Calculated properties

hydroxylated monoclinic HfO2 (-111) facet with 2.3 terminal OH and 2.3 μ-OH groups per nm², surface Hf atom (bonded to 6 O, and to O of the adsorbate; 2.0 Å below the adsorbate-free surface's top heavy atom) beside intact adsorbed hexafluoroacetylacetone (enol), surface coverage 0.76 nm⁻² by PBEsol ΔSCF on r²SCAN+rVV10 geometries (remark: its lab check passed, but had no case like this; at best metastable, as a reacted form is lower; a bond of the surface opens; less sure for a transition metal in a compound) -> XPS chemical shift of Hf 4f7/2 from the substrate component 0.04 eV